{"compound": "Ag9Zn2Ga", "space_group": "P4/mmm", "method": "r2SCAN", "colour CIELAB (L*)": 94, "colour CIELAB (a*)": 0.00, "colour CIELAB (b*)": 3, "colour CIELAB (C*)": 3}